Calculated properties

formula & symmetry & system & theory & remark & electron effective mass [electron masses] \\
\hline
trigonal ScCsSe$_2$O$_8$ & P$\bar{3}$m1, No. 164 & - & DFT (LDA) & - & 0.64 \\
orthorhombic YNbIr$_2$Sb$_2$ & Pmn2$_1$, No. 31 & - & DFT-PBEsol & - & 0.66 \\
cubic Ba$_2$CdSeO$_6$ & Fm$\bar{3}$m, No. 225 & - & DFT-HSE06 & - & 0.24 \\
indium monoselenide & - & nanosheet, uniaxial strain of +1.6% parallel to the shortest primitive vector & GLLB-SC & - & 0.20 \\
tetragonal Ti$_2$Au$_2$AlTl & P$\bar{4}$m2, No. 115 & - & HSEsol+SOC & - & 0.64 \\
monoclinic BaCdTiSe$_4$ & P2$_1$/m, No. 11 & (100) in-plane biaxial strain of +2%, no out-of-plane cell relaxation & DFT-PBEsol & doubtful & 1.52 \\
orthorhombic YTaN$_2$O & Pmc2$_1$, No. 26 & pressurized to 5 GPa & DFT-PBEsol & doubtful & 0.94 \\
C2H6Mg & P21/c & - & r2SCAN+D3(BJ) & - & 0.44 \\
chalcopyrite MgSiN2 & I-42d & - & WC & - & 0.42 \\
MgSc2Se4 & I-4 & - & optPBE-vdW & - & 1.49 \\
monoclinic C$_7$H$_4$Cl$_2$O & P2$_1$, No. 4 & (001) in-plane biaxial strain of +3%, no out-of-plane cell relaxation & r2SCAN+D3(BJ) & - & 3.37 \\
Ba2SrS3 & P-3m1 & - & r2SCAN+D3(BJ) & - & 0.43 \\